Calculated properties

| crystal | symmetry | system | method | remark | A_iso(¹⁷⁷Hf) [MHz] | ¹⁷⁷Hf anisotropic hyperfine parameter b (A∥ = a + 2b) [MHz] |
|---|---|---|---|---|---|---|
| monoclinic HfO2 | P2_1/c, No. 14 | Ba–W complex (Ba_Hf–W_Hf), charge +1, spin 1/2, about C1 symmetry, nucleus: Hf with 7 O at 2.00 to 2.79 Å, 2.79 Å from the atom with the most spin | DD-PBE0 on HSE06 geometries | a lower, rearranged state exists; the isotropic part lacks core polarization | -13.9 | 0.31 |
| HfZrO4 | Pc, No. 7 | N–Y complex (N_O–Y_Hf), polar orthorhombic phase, Hf and Zr in alternate (001) planes, charge +3, spin 1/2, on the O site with 2 Hf and 1 Zr at a mean 2.11 Å, about C1 symmetry, nucleus: Hf with 7 O at 2.07 to 2.34 Å, 3.19 Å from the atom with the most spin | HSE06 | the isotropic part lacks core polarization | 22.1 | 2.76 |
| HfSiO4 | I41/amd | B on Si's site next to a vacancy of O, charge +2, spin 1/2, about Cs symmetry, nucleus: Hf with 7 O at 2.08 to 2.25 Å, 2.25 Å from the atom with the most spin | HSE06 | the isotropic part lacks core polarization | -16.6 | -0.84 |